Ge1 S2 Se2 Sr2 in Ama2 by r2SCAN+rVV10 -> bulk over shear modulus 1.79, longitudinal sound speed 4.07 km/s, transverse sound speed 2.30 km/s, mean sound speed 2.56 km/s, Debye temperature 255 K, minimum lattice thermal conductivity 0.54 W/(m K)